Computed values

With r²SCAN+rVV10, we obtain for the etch reaction ZrF4(s) + PMe3(g) → ZrF4(PMe3)(g) of bulk ZrF4 (C2/c) an overall reaction energy per atom removed of 1.67 eV.
Calculations on the reaction Hf* + 4 F* + 2 Sn(acac)2(g) → Hf vacancy + HfF2(acac)2(g) + 2 SnF(acac)(g) at a top Hf atom (originally bonded to 6 F) on HfF4 (100) (simulation cell with a 1.52 nm² cross-section parallel to the surface) with HSE06-D3(BJ)//r²SCAN+rVV10 (remark: r2SCAN+rVV10 missed its lab check on which materials etch) yield an overall reaction energy per atom removed of 2.22 eV.
Calculations on the etch reaction GaF3(s) + 2 HCOOH(g) → GaF(HCOO)2(g) + 2 HF(g) of bulk GaF3 (R-3c) with RPBE//r²SCAN+rVV10 (remark: only r2SCAN+rVV10 has a lab check's verdict) yield an overall reaction energy per atom removed of 0.92 eV.
Calculations on the etch reaction Rh(s) + 3 Hhfac(g) → Rh(hfac)3(g) + 1.5 H2(g) of bulk rhodium (Fm-3m) with r²SCAN+rVV10 yield an overall reaction energy per atom removed of 0.22 eV.
With r²SCAN+rVV10, we obtain for the reaction Co* + PF3(g) → Co(PF3)(g) at the added Co atom (originally bonded to 3 Co) on Co(0001) with one atom added on the surface (simulation cell with a 1.31 nm² cross-section parallel to the surface) (remark: not checked against measurements; another spin state is close in energy) an overall reaction energy per atom removed of 2.85 eV.
With r²SCAN+rVV10, we obtain for the reaction Al* + 3 F* + 2 HBr(g) → Al vacancy + AlFBr2(g) + 2 HF(g) at a top Al atom (originally bonded to 4 F and 2 O) on AlOF in amorphous form (rebuilt surface, 1.39 nm² simulation cell) (remark: this method missed its lab check on which materials etch; one site of one small amorphous model) an overall reaction energy per atom removed of 6.03 eV.
With r²SCAN+rVV10, we obtain for the reaction La* + 3 F* + 2 C2H6(g) → La vacancy + LaF(C2H5)2(g) + 2 HF(g) at a top La atom (originally bonded to 9 F) on LaF3 (0001) (simulation cell with a 1.33 nm² cross-section parallel to the surface) (remark: this method missed its lab check on which materials etch) an overall reaction energy per atom removed of 11.87 eV.
Calculations on the etch reaction Ir(s) + 2 HCl(g) + 2 CO(g) → IrCl2(CO)2(g) + H2(g) of bulk iridium (Fm-3m) with rev-vdW-DF2//r²SCAN+rVV10 (remark: only r2SCAN+rVV10 has a lab check's verdict; a structure isn't fully relaxed) yield an overall reaction energy per atom removed of -0.38 eV.
With HSE06-D3(BJ)//r²SCAN+rVV10, we obtain for the reaction Al* + 3 CH3COOH(g) → Al vacancy holding 3 H + Al(CH3COO)3(g) at a top Al atom (originally bonded to 3 O) on clean α-Al2O3(0001) (simulation cell with a 1.37 nm² cross-section parallel to the surface) (remark: r2SCAN+rVV10 missed its lab check on which materials etch) an overall reaction energy per atom removed of -2.06 eV.
Calculations on the etch reaction MgF2(s) + 2 H2(g) → MgH2(g) + 2 HF(g) of bulk MgF2 (P42/mnm) with r²SCAN+rVV10 yield an overall reaction energy per atom removed of 7.86 eV.
Calculations on the etch reaction NiCl2(s) + NMe3(g) → NiCl2(NMe3)(g) of crystalline NiCl2 (R-3m) with RPBE//r²SCAN+rVV10 (remark: only r2SCAN+rVV10 has a lab check's verdict) yield an overall reaction energy per atom removed of 0.12 eV.
Calculations on the etch reaction InF3(s) + TMEDA(g) → InF3(TMEDA)(g) (TMEDA = tetramethylethylenediamine) of crystalline InF3 (R-3c) with ωB97M-V//r²SCAN+rVV10 (remark: only r2SCAN+rVV10 has a lab check's verdict) yield an overall reaction energy per atom removed of 1.03 eV.
Calculations on the etch reaction MgCl2(s) + HBr(g) → MgClBr(g) + HCl(g) of crystalline MgCl2 (R-3m) with ωB97M-V//r²SCAN+rVV10 (remark: only r2SCAN+rVV10 has a lab check's verdict) yield an overall reaction energy per atom removed of 2.61 eV.
With r²SCAN+rVV10, we obtain for the reaction Hf* + 4 F* + 2 SiI4(g) → Hf vacancy + HfF2I2(g) + 2 SiFI3(g) at a top Hf atom (originally bonded to 6 F) on HfF4 in amorphous form (simulation cell with a 1.39 nm² cross-section parallel to the surface) (remark: this method missed its lab check on which materials etch; one site of one small amorphous model) an overall reaction energy per atom removed of 2.49 eV.
With HSE06-D3(BJ)//r²SCAN+rVV10, we obtain for the reaction Hf* + 4 F* + 2 HNMe2(g) → Hf vacancy + HfF2(NMe2)2(g) + 2 HF(g) at a top Hf atom (originally bonded to already come out onto the surface, 6.3 Å from its site, and has 6 F) on F-terminated m-HfO2(-111) (18.3 F nm⁻²) (rebuilt surface, 1.31 nm² simulation cell) (remark: r2SCAN+rVV10 missed its lab check on which materials etch; the surface has many rebuilt forms, and lower ones may exist; the surface is metastable, as it has a lower form) an overall reaction energy per atom removed of 4.78 eV.
With rev-vdW-DF2//r²SCAN+rVV10, we obtain for the reaction Sn* + 4 F* + 4 Hacac(g) → Sn vacancy + Sn(acac)4(g) + 4 HF(g) at a top Sn atom (originally bonded to 6 F) on SnF4(001) (1.65 nm² cell) (remark: r2SCAN+rVV10 missed its lab check on which materials etch) an overall reaction energy per atom removed of 3.87 eV.